DFT results

* CsBaP in P4/nmm: DFT (r2SCAN) calculated band gap 1.4 eV
* In2GaAlSe6 in Pm: r2SCAN+rVV10 enthalpy of formation -0.7 eV/atom